Simulation summary

Cs2BiInBr6 (No. 14); r²SCAN + spin-orbit coupling; valence spin splitting: 0.00 meV; valence spin splitting coefficient α: 0.00 eV Å; conduction spin splitting: 0.00 meV; conduction spin splitting coefficient α: 0.00 eV Å
Ta3Mo2Pt (P4/mmm); r²SCAN; mean interband ε2 from 800 to 2500 nm: 42
Hf2ON2 (No. 1); r²SCAN; distance to the next valence band: 0.16 eV
La2MgPd4Ge3 (No. 115); r²SCAN; volume: 19.7 Å³ per atom
Cu5Au6Zn (No. 10); r²SCAN; states at Fermi level with spin-orbit coupling: 0.29 per eV per atom
Er2Pd2Pb (P4/mbm); r²SCAN; mean Bader basin volume (Er): 15.9 Å³; mean Bader basin volume (Pd): 23.5 Å³; mean Bader basin volume (Pb): 29.6 Å³
V3BO6 (Pnma); r²SCAN+U; hole mass (along b): 3.3 m_e; hole mass (along a): 3.6 m_e; hole mass (along c): 8.7 m_e
TlNpCl6 (P-31c); HSE; calculated least direct gap: 2.08 eV